First-principles data

crystal  symmetry  case  theory  result
zinc-blende InP  F-43m, No. 216  +0.75% uniaxial strain along [001]  PET-MAD-S 1.6 (machine-learned potential)  elastic strain energy 0.276 meV atom⁻¹; uniaxial stress σ (positive in tension) 0.425 GPa
Li3Sb  Fm-3m, No. 225  +1% uniaxial strain along [111]  DFT (PBEsol)  elastic strain energy 0.456 meV atom⁻¹; uniaxial stress σ (positive in tension) 0.973 GPa
Zr2N2S  P-3m1  +1.5% biaxial strain in the (0001) plane  CHGNet 0.3.0 (machine-learned potential)  elastic strain energy 4.222 meV atom⁻¹; average in-plane stress (tensile positive) 2.914 GPa
KTaO3  Pm-3m  -1.5% uniaxial strain along [001]  PET-OMAD-S (machine-learned potential)  elastic strain energy 3.864 meV atom⁻¹; uniaxial stress σ (positive in tension) -6.656 GPa
ordered Sn0.25Si0.75  P3m1, No. 156  -2.4% biaxial strain in the (0001) plane, other dimensions held  GFN1-xTB (tight binding)  elastic strain energy 15.82 meV atom⁻¹; average in-plane stress (tensile positive) -4.561 GPa
ZB GaAs  -  +2.4% uniaxial strain along [110]  DFT (PBEsol)  elastic strain energy 4.250 meV atom⁻¹; uniaxial stress σ (positive in tension) 2.465 GPa
rutile SnO2  P4_2/mnm, No. 136  +2.25% biaxial strain in the (001) plane, other dimensions held  rigid-ion Morse (force field)  elastic strain energy 17.38 meV atom⁻¹; average in-plane stress (tensile positive) 9.725 GPa
B6O  R-3m  -1% biaxial strain in the (0001) plane  PET-OMAD-S (machine-learned potential)  elastic strain energy 3.052 meV atom⁻¹; average in-plane stress (tensile positive) -6.813 GPa
BN  Fmm2, No. 42  +0.5% biaxial strain in the (010) plane  vdW-DF-cx  elastic strain energy 1.504 meV atom⁻¹; average in-plane stress (tensile positive) 5.389 GPa
MgCNi3  Pm-3m, No. 221  -2% biaxial strain in the (001) plane  MACE-MPA-0 (machine-learned potential)  elastic strain energy 10.10 meV atom⁻¹; average in-plane stress (tensile positive) -7.492 GPa
ScGaN2  P3m1  -1.5% biaxial strain in the (0001) plane  DFT (PBE)  elastic strain energy 4.727 meV atom⁻¹; average in-plane stress (tensile positive) -3.811 GPa
MgO  Fm-3m, No. 225  -2.4% biaxial strain in the (001) plane  rigid-ion Morse (force field)  elastic strain energy 12.45 meV atom⁻¹; average in-plane stress (tensile positive) -9.263 GPa